Simulation summary

Crystal & Symmetry & System & Theory & Remark & Formation energy [eV] \\
\hline
Zr$_2$InC MAX phase & P6$_3$/mmc, No. 194 & neutral In vacancy (V$_{\mathrm{In}}$), 32-atom cell, μ$_i$ = μ$_i$(pure element) & r2SCAN meta-GGA & - & 2.81 \\
Zr$_2$CN & P4/mmm, No. 123 & neutral N vacancy (V$_{\mathrm{N}}$), 32-atom cell, μ$_i$ = μ$_i$(pure element) & MACE-MPA-0 (machine-learned potential) & - & 3.58 \\
GaB$_2$As$_3$ & P3m1, No. 156 & neutral antisite B on the As sublattice (B$_{\mathrm{As}}$) (site 5 of 6), 36-atom cell, μ$_i$ = μ$_i$(pure element) & DFT-LDA & doubtful: it includes the strain energy of another functional's geometry & 2.16 \\
Mg$_2$SnSiN$_4$ & I-4, No. 82 & neutral Mg vacancy (V$_{\mathrm{Mg}}$) (site 1 of 2), 32-atom cell, μ$_i$ = μ$_i$(pure element) & PET-OMat-S+D3(BJ) (machine-learned potential) & - & 5.85 \\
ZrTa2C3 & P-3m1 & neutral Ta vacancy, 24-atom cell, from the pure elements & r2SCAN meta-GGA & - & 5.62 \\
NbW$_3$S$_4$Se$_4$ & Pm, No. 6 & neutral antisite Se on the W sublattice (Se$_{\mathrm{W}}$) (next to 2 S and 4 Se), 24-atom cell, μ$_i$ = μ$_i$(pure element) & PBE+D3(BJ) & - & 5.04 \\
Al$_2$AsPO$_8$ & I-4, No. 82 & neutral Al vacancy (V$_{\mathrm{Al}}$), 24-atom cell, μ$_i$ = μ$_i$(pure element) & MACE-MPA-0 (machine-learned potential) & - & 13.50 \\
Ga$_2$AlAs$_3$ & P3m1, No. 156 & neutral Ga vacancy (V$_{\mathrm{Ga}}$) (site 1 of 2), 24-atom cell, μ$_i$ = μ$_i$(pure element) & r2SCAN meta-GGA & doubtful: it includes the strain energy of another functional's geometry & 3.83 \\
Al$_2$PAs & P3m1, No. 156 & neutral antisite P on the Al sublattice (P$_{\mathrm{Al}}$) (next to 3 As and 1 P), 36-atom supercell at +1.2% equibiaxial strain parallel to (0001), pure elements as reservoirs & MACE-MPA-0 (machine-learned potential) & - & 1.90 \\
SnGe$_2$SiO$_8$ & P2, No. 3 & neutral Ge vacancy (V$_{\mathrm{Ge}}$) (site 2 of 2), 24-atom cell, μ$_i$ = μ$_i$(pure element) & DFT-LDA & doubtful: it includes the strain energy of another functional's geometry & 11.90 \\
Mg$_2$Zn$_3$S$_5$ & Cm, No. 8 & neutral antisite Zn on the Mg sublattice (Zn$_{\mathrm{Mg}}$) (site 2 of 2), 30-atom cell, μ$_i$ = μ$_i$(pure element) & DFT (PBEsol) & - & 1.17 \\
MoSSe & P3m1, No. 156 & neutral Se vacancy (V$_{\mathrm{Se}}$) (site 3 of 4), 36-atom cell, μ$_i$ = μ$_i$(pure element) & DFT-LDA & doubtful: it includes the strain energy of another functional's geometry & 2.91 \\
Ga$_5$AlSb$_6$ & P3m1, No. 156 & neutral Sb vacancy (V$_{\mathrm{Sb}}$) (site 4 of 6), 36-atom cell, μ$_i$ = μ$_i$(pure element) & DFT (PBE) & doubtful & 2.57 \\
Sc4Ir7Si6 & Im-3m & neutral He interstitial, 34-atom cell, from the pure elements & DFT (PBEsol) & - & 2.56 \\
SnSi2Ge3 & P3m1 & neutral Si vacancy (site 2 of 2), 24-atom cell, from the pure elements & PET-MAD-S 1.6 (machine-learned potential) & - & 2.62 \\
Li$_3$Sb & Pm-3m, No. 221 & neutral antisite Li on the Sb sublattice (Li$_{\mathrm{Sb}}$), 32-atom simulation cell, Li-rich chemical potentials & DFT (PBEsol) & - & -1.23 \\
Sn$_2$GeSeTe$_2$ & P3m1, No. 156 & neutral Ge vacancy (V$_{\mathrm{Ge}}$), 24-atom cell, μ$_i$ = μ$_i$(pure element) & DFT-LDA & - & 0.37 \\
moissanite-6H (SiC) & - & neutral O interstitial defect (O$_{\mathrm{i}}$), 48-atom simulation cell, C-rich chemical potentials & DFT-LDA & doubtful: it includes the strain energy of another functional's geometry & 0.34 \\
In$_3$GaPSb$_3$ & Amm2, No. 38 & neutral Ga vacancy (V$_{\mathrm{Ga}}$), 32-atom cell, μ$_i$ = μ$_i$(pure element) & PET-OMAD-S (machine-learned potential) & - & 1.82 \\
W$_3$Mo$_5$ & C2/m, No. 12 & neutral antisite Mo on the W sublattice (Mo$_{\mathrm{W}}$) (next to 4 Mo and 4 W), 32-atom simulation cell, Mo-rich chemical potentials & MACE-MPA-0 (machine-learned potential) & - & 0.01 \\
Hf$_3$CN$_2$ & P-3m1, No. 164 & neutral Hf vacancy (V$_{\mathrm{Hf}}$) (next to 3 C and 3 N), 24-atom cell, μ$_i$ = μ$_i$(pure element) & DFT (PBE) & - & 4.34 \\
ScTiH$_4$ & R-3m, No. 166 & neutral Ti vacancy (V$_{\mathrm{Ti}}$), 24-atom cell, μ$_i$ = μ$_i$(pure element) & DFT-LDA & doubtful: it includes the strain energy of another functional's geometry & 3.28 \\
NbSSe & Pm, No. 6 & neutral Nb vacancy (V$_{\mathrm{Nb}}$) (next to 4 S and 2 Se), 36-atom cell, μ$_i$ = μ$_i$(pure element) & PBE+D3(BJ) & doubtful: it relaxed to a cell whose proportions differ from the given one's by over 8% & 5.11 \\
Sc$_2$BiAlO$_6$ & R3, No. 146 & neutral Bi vacancy (V$_{\mathrm{Bi}}$), 40-atom cell, μ$_i$ = μ$_i$(pure element) & SevenNet-0 (machine-learned potential) & - & 3.24 \\
Mg2Zn4S3Te3 & P3m1 & neutral Mg vacancy (site 2 of 2), 36-atom cell, from the pure elements & DFT (PBEsol) & - & 4.18 \\
potarite (PdHg) & P4/mmm & neutral Pd-on-Hg antisite, 32-atom cell, Pd-rich & r2SCAN meta-GGA & - & -0.52 \\
Zr$_2$SeTe$_3$ & P3m1, No. 156 & neutral Te vacancy (V$_{\mathrm{Te}}$) (site 3 of 3), 24-atom cell, μ$_i$ = μ$_i$(pure element) & DFT-LDA & doubtful: it includes the strain energy of another functional's geometry & 3.11 \\
MgZnSiO$_4$ & Imma, No. 74 & neutral Si vacancy (V$_{\mathrm{Si}}$), 28-atom cell, μ$_i$ = μ$_i$(pure element) & MACE-MPA-0+D3(BJ) (machine-learned potential) & - & 11.65 \\
Sn$_2$Si$_7$C & P1, No. 1 & neutral Si vacancy (V$_{\mathrm{Si}}$) (site 1 of 7), 30-atom cell, μ$_i$ = μ$_i$(pure element) & RPBE & doubtful: it includes the strain energy of another functional's geometry & 1.15 \\
FeB-type HfSi & Pnma & neutral Si vacancy, 32-atom cell, Si-rich & PET-OMAD-S (machine-learned potential) & - & 2.25 \\
Pt$_8$Ge$_3$Si$_5$ & Pm, No. 6 & neutral N interstitial defect (N$_{\mathrm{i}}$), 32-atom cell, μ$_i$ = μ$_i$(pure element) & r2SCAN meta-GGA & - & 2.05 \\
BiTaN$_2$S & P-6m2, No. 187 & neutral S vacancy (V$_{\mathrm{S}}$) (6-fold site), 30-atom cell, μ$_i$ = μ$_i$(pure element) & DFT (PBEsol) & - & 1.26 \\